Simulation summary

freestanding Hf0.5Zr0.5O2 membrane with (011) faces and 8 cation layers, derived from the polar oIII polymorph (Pca2_1), polar axis c, Hf and Zr in alternate planes, at +3% biaxial strain, with 1 × (OH⁻ added on the positive face and H⁺ added on the negative face) per 40 Å² cell by LDA on r2SCAN+rVV10 geometries (remark: not checked against measurements; sensitive to the arrangement of H) -> vacuum level at the polarization's positive face minus that at its negative face 1.56 eV
freestanding ZrO2 membrane with (111) faces and 5 cation layers, derived from the polar oIII polymorph (Pca2_1), polar axis [001], (1×2) surface cell of 92 Å² with 1 × (OH⁻ adsorbed on the P+ surface, H⁺ on the P− surface) by LDA on r2SCAN+rVV10 geometries (remark: not checked against measurements; sensitive to the arrangement of H) -> vacuum level at the polarization's positive face minus that at its negative face -0.68 eV
Pmn21-HfO2 (polar orthorhombic) as a freestanding (101) slab 6 cation layers thick, per 26 Å² surface cell, 1 O replaced with F on the negative polar face and as many F⁻ added to the positive one, axes of the 3.4 × 5.1 × 3.8 Å cell by PBEsol on r2SCAN+rVV10 geometries (remark: not checked against measurements; it may have no barrier to the lower form; only metastable) -> vacuum level at the polarization's positive face minus that at its negative face -0.01 eV
free-standing wurtzite (P6_3mc) AlN(0001) slab with 3 cation layers, 2×2 slab, F⁻ on the positive side and H⁺ on the negative side, each at a coverage of 3 per 33 Å² by r2SCAN+rVV10 (remark: not checked against measurements; sensitive to the arrangement of H) -> vacuum level at the polarization's positive face minus that at its negative face 4.65 eV